Simulation summary

According to r2SCAN+rVV10, CoRb3Se3 (#64) has a theoretical electronic band gap of 0.70 eV.
According to r2SCANh, BeMg12S13 (#146) has a theoretical electronic band gap of 4.78 eV.
At the DFT-HSE06 level, Cu2Zn3SiS6 (Cm) shows a theoretical electronic band gap of 2.63 eV.
At the DFT-HSE06 level, GaAlN2 (P-4m2) shows a theoretical electronic band gap of 3.65 eV.
According to r2SCANh, Ti19Zn10O48 (#1) has a theoretical electronic band gap of 4.19 eV.
According to DFT-r2SCAN, KH4B5C2O8 (Pma2) has a theoretical electronic band gap of 3.08 eV.
According to DFT-HSE06, In2GaAs3 (Cmc21) has a theoretical electronic band gap of 0.74 eV.
As measured, GeS2 (phase not stated) has a band gap of 3.4 eV. At the DFT-HSE06 level, GeS2 (#227) shows a theoretical electronic band gap of 1.06 eV.